r2SCAN meta-GGA gives Sc3MgAl2 (P4/mmm, #123) a scandium 3d density of states at the Fermi energy per eV per scandium atom of 0.88 and an aluminum 3p density of states at the Fermi energy per eV per aluminum atom of 0.18.
r2SCAN meta-GGA gives Ti2C (Pbcn, #60) a titanium 3d density of states at the Fermi energy per eV per titanium atom of 0.84 and a carbon 2p density of states at the Fermi energy per eV per carbon atom of 0.081.
r2SCAN meta-GGA predicts that Sc2Mn4Si5 (Ibam, #72) has a scandium 3d density of states at the Fermi energy per eV per scandium atom of 0.41, a manganese 3d density of states at the Fermi energy per eV per manganese atom of 0.50 and a silicon 3p density of states at the Fermi energy per eV per silicon atom of 0.12.
r2SCAN meta-GGA predicts that Pd5CuZn2 (Pbam) has a palladium 4d density of states at the Fermi energy per eV per palladium atom of 0.36, a copper 3d density of states at the Fermi energy per eV per copper atom of 0.28 and a zinc 3d density of states at the Fermi energy per eV per zinc atom of 0.010.
r2SCAN meta-GGA predicts that Hf3Zr3AlBi2 (P-62m, #189) has a hafnium 5d density of states at the Fermi energy per eV per hafnium atom of 0.17, a zirconium 4d density of states at the Fermi energy per eV per zirconium atom of 0.38, an aluminum 3p density of states at the Fermi energy per eV per aluminum atom of 0.026, a bismuth 6s density of states at the Fermi energy per eV per bismuth atom of 0.001 and a bismuth 6p density of states at the Fermi energy per eV per bismuth atom of 0.019.
r2SCAN meta-GGA gives Y6RhAg5 (Cmmm, #65) an yttrium 4d density of states at the Fermi energy per eV per yttrium atom of 0.80, a rhodium 4d density of states at the Fermi energy per eV per rhodium atom of 0.31 and a silver 4d density of states at the Fermi energy per eV per silver atom of 0.066.
r2SCAN+rVV10 gives Ag7Te3Se (Cm, #8) a silver 4d density of states at the Fermi energy per eV per silver atom of 0.14, a tellurium 5s density of states at the Fermi energy per eV per tellurium atom of 0.007, a tellurium 5p density of states at the Fermi energy per eV per tellurium atom of 0.87 and a selenium 4p density of states at the Fermi energy per eV per selenium atom of 0.49.
r2SCAN meta-GGA gives BaRhPtGe2 (I-4m2) a barium 5d density of states at the Fermi energy per eV per barium atom of 0.51, a rhodium 4d density of states at the Fermi energy per eV per rhodium atom of 0.43, a platinum 5d density of states at the Fermi energy per eV per platinum atom of 0.23, a germanium 4s density of states at the Fermi energy per eV per germanium atom of 0.034 and a germanium 4p density of states at the Fermi energy per eV per germanium atom of 0.35.